DFT results

Y5Ni2Te in No. 69 / vdW-DF-cx / average DOS within approximately ±0.4 eV of the Fermi level 1.007 states/eV per atom
Ba3ZrRu2O9 in No. 194, Bi substitutional on Ru, substitution level 1/4 / HSE06 hybrid DFT (remark: doubtful: the cell isn't fully relaxed) / average DOS within approximately ±0.4 eV of the Fermi level 0.111 states/eV per atom
Nb5Ru in No. 123 / PET-OMat-S (machine-learned potential) (remark: without LO-TO splitting) / ω_max(Γ) 238 1/cm
MnRu2As in No. 225 / PBEsol+DMFT / maximum dynamically screened moment of a d shell in the paramagnetic state 3.527 μB / maximum instantaneous local moment of a d shell 3.690 μB